DFT results

## Si: the Si(001) surface with 1 Ge and 3 H added, structure a36ece
r²SCAN results
energy from the start: -0.37 eV

## MoS2 doped with phosphorus (10^18.5 cm⁻³) and oxygen (10^16.6 cm⁻³) and annealed at 600 °C following growth at 1100 °C in 10^−4 bar of hydrogen with anion share 0.65
Our DFT code (r2SCAN) results
remark: hydrogen from H2 or its compound with the anion, whichever gives it the lower chemical potential; in holes, at the solubility limit
log10 of the doping limit per cm³: 18.55

## O in Al44Ga4N48
VASP (PBEsol, Makov-Payne) results
(+/−) depth: -0.151 eV
optical ionisation energy: 1.47 eV

## intermetallic RhCuSn (P63/mmc, no. 194)
r²SCAN results
density: 10.41 g/cm³
energy above competing phases: 150 meV/atom
cohesive energy: 4.35 eV/atom
states at Fermi level: 0.36 per eV per atom

## EuAlF5 (C2/m)
r²SCAN results
formation energy: -3.9 eV per atom

## Hf4Ge5Sb3 (P4mm, no. 99)
r²SCAN results
magnetic moment: 0.0 μB per atom

## thallium barium lead fluoride Tl2Ba2Pb3F12 (C2/m, no. 12)
r²SCAN results
energy above competing phases: 24 meV/atom

## intermetallic BaCuAu (P63/mmc, no. 194)
r2SCAN+rVV10 results
density: 8.50 g/cm³
energy above competing phases: 70 meV/atom
cohesive energy: 3.82 eV/atom
states at Fermi level: 0.36 per eV per atom

## KSiCN3 (Pca21, no. 29)
a learned potential, on slabs that it relaxed and DFT didn't results
mean surface energy of the equilibrium shape, from slabs that a learned potential relaxed and DFT didn't: 0.33 J/m²
share of the equilibrium shape on its main form of face, from slabs that a learned potential relaxed and DFT didn't: 72 %
flatness of the equilibrium shape, from slabs that a learned potential relaxed and DFT didn't: 4.62
elongation of the equilibrium shape, from slabs that a learned potential relaxed and DFT didn't: 1.24
sphericity of the equilibrium shape, from slabs that a learned potential relaxed and DFT didn't: 0.60

## Ti–V_O–Y complex (threefold O site) in HfO2 at Δμ(O) = −4.15 eV
VASP (PBEsol, Makov-Payne) results
depth of the first electron: 1.25 eV
relaxation energy of the first electron: 0.951 eV
binding energy: 1.34 eV

## intermetallic ScSn2 (I41/amd, no. 141)
r²SCAN results
density: 6.64 g/cm³
energy above competing phases: -10 meV/atom
cohesive energy: 3.99 eV/atom
states at Fermi level: 0.47 per eV per atom

## intermetallic CaHf4Pd3 (P4/mmm, no. 123)
r²SCAN results
theoretical band gap: 0.0 eV